DFT-r2SCAN run on Sc2GeSb [Cmcm] finished: shear modulus = 45 GPa, Young's modulus = 113 GPa
r²SCAN+U run on MnMgTeO6 [P312] finished: net magnetic moment = 0.0 μB per atom
DFT-r2SCAN run on GaNiMg2 [P63/mmc] finished: formation energy = -0.3 eV per atom
DFT-r2SCAN run on GaGeSi3As [P212121], (112) face (remark: may be polar) finished: surface energy = 1.1 J/m²
DFT-r2SCAN run on YB2C2 [P4/mbm] finished: contrast of the reflectance between polarisations at 633 nm = 22 points, mean ε2 of the transitions between bands from 800 to 2500 nm = 7.3, mean absorption of a small sphere in water from 700 to 1350 nm = 15.4 μm² per μm³, mean absorption of a small sphere in water from 400 to 700 nm = 23.9 μm² per μm³
DFT-r2SCAN run on NiFe2 [I4/mmm], (105) face finished: surface energy = 2.3 J/m²
DFT-HSE06 run on Rh2SrO4 [P21/m] finished: theoretical band gap = 3.2 eV
DFT-r2SCAN run on WTiB4 [Immm] finished: theoretical band gap = 0.0 eV